Computed values

formula	symmetry	system	theory	remark	IP [eV]
nickel orthosilicate spinel (100)	-	-	r²SCAN+U	-	6.8
CuAl2BO6 (101)	Pnma, orthorhombic	-	r²SCAN+U	-	7.2
ZnTiN2 (zinc titanium nitride)	Pmc2_1, orthorhombic	(010) facet	r²SCAN+rVV10	-	5.6
cubic dysprosia (111)	-	-	r²SCAN	4f levels left out	5.7
yttrium indium sulfide (YInS2)	P6_3/mmc, hexagonal	(0001) facet	r²SCAN+rVV10	-	4.9
Na3AuO2	Ibam	(112) surface	r²SCAN	-	3.3
BeAl2SnN4	I-42m	(102) surface	r²SCAN	-	5.2
InMo(PO4)3 (0001)	R-3, rhombohedral	-	r²SCAN	-	8.1
alpha-copper(II) orthovanadate (001)	P-1, triclinic	-	r²SCAN+U+rVV10	-	7.3
TiGeSe3 (111)	Fddd, orthorhombic	-	r²SCAN+rVV10	-	5.5
Bi6Al5IrW6O36 (01-12)	P321, trigonal	-	r²SCAN	-	6.1
LaAlBr6	P-1	(010) surface	r²SCAN	-	7.8
indium gallium aluminum oxide (InGa2AlO6)	P2_1/m, monoclinic	(100) facet	r²SCAN	-	7.1
cesium zinc selenide (Cs4ZnSe3)	Pnma, orthorhombic	(100) facet	r²SCAN+rVV10	-	2.7
zinc iridium sulfide (ZnIr2S4)	C2/m, monoclinic	(001) facet	r²SCAN	-	4.5
intermetallic Ba3YBi3 (001)	Cmce, orthorhombic	-	r²SCAN+rVV10	-	3.5
HfTaN3	Pnma	(110) surface	r²SCAN	-	6.0
LuAu3Sc2O6	P63/mcm	(11-20) surface	r²SCAN	-	5.3
GaAsO3 (111)	C2/c, monoclinic	-	r²SCAN+rVV10	-	5.5
LiCa2YMg2S6 (131)	C2/m, monoclinic	-	r²SCAN+rVV10	-	5.4
NaBaScWO6 (100)	F-43m, cubic	-	r²SCAN	-	4.7
Ga2SiTe (110)	I-42d, tetragonal	-	r²SCAN+rVV10	-	5.0
K4Li3Tl2Ga3F18	Immm	(100) surface	r²SCAN	-	7.0
BaBeGeO4 (100)	Pna2_1, orthorhombic	-	r²SCAN	-	5.1
Ba4NbBi4	P42/nmc	(110) surface	r²SCAN+rVV10	-	2.7
CsThCuPo3 (101)	Pnma, orthorhombic	-	r²SCAN+rVV10	-	4.1
DyYGaAlO6 (1-12)	P-1, triclinic	-	r²SCAN	4f levels left out	6.6
Rb2AgSbO4 (100)	P4/mmm, tetragonal	-	r²SCAN	-	3.8
Al4TiO8	C2/m	(20-1) surface	r²SCAN	-	8.4
Na2Dy8Ge6O24(O2)	P-3	(0001) surface	r²SCAN	4f levels left out	6.0
Sr3Mg4ON4 (01-18)	R-3m, rhombohedral	-	r²SCAN	-	3.0
magnesium zinc hafnium sulfide (MgZnHfS4)	P4_122, tetragonal	(001) facet	r²SCAN+rVV10	-	6.2